Computed values

When I substituting for Se in Cu2HgSnS3Se in Cm (1 in 4) is calculated with r2SCAN+rVV10+SOC (remark: doubtful: it includes the strain energy of another functional's geometry), the substitution energy is 0.84 eV. When a Ti-on-Sc substitution (Ti$_{\mathrm{Sc}}$) (next to 2 As and 3 S) in Sc$_8$As$_4$S$_3$ in C2/m, No. 12 (1 in 16) is calculated with HSE06, the substitution energy is 1.52 eV.